With rev-vdW-DF2, we obtain for Co(tmeda) adsorbed on Si-terminated CoSi2(111) (tmeda: tetramethylethylenediamine) (remark: this method missed its lab check) a formation energy relative to Co(s), CH4(g), NH3(g) and H2(g) of 3.73 eV.